Calculated properties

At the r2SCAN level, an O atom (bonded to 1 Ga and 3 Zn; 3.72 Å from the defect) at an O vacancy (charge +2; the missing O was bonded to 1 Ga and 2 Zn; nearest metals Zn at 1.8 Å, Ga at 1.9 Å, Zn at 2.2 Å, Ga at 3.1 Å and Zn at 3.4 Å) in amorphous GaZnO_x (Ga/Zn = 1/2) (remark: not checked against measurements; a learned potential made the glass; includes a lasting rearrangement of the glass; without the cell's charged background, about 0.2 eV higher per unit of positive charge; with the core hole its sign may differ) shows a ΔE_B(O 1s, initial state) with respect to the pristine-film O average of -0.10 eV and an initial-state chemical shift of the O 1s XPS binding energy from the same atom's defect-free value of -0.10 eV.
According to HSE06, a Ge vacancy near the interface of Al2O3 on Ge(001) (4.7 Å into the Ge from interface 1, the upper (001) face of Ge against Al2O3, at a site bonded to 4 Ge) (remark: one site in one model; includes a wider rearrangement of the stack; not converged with the cell's size; this method missed its lab check) has a U_eff (q = -3) of 0.32 eV.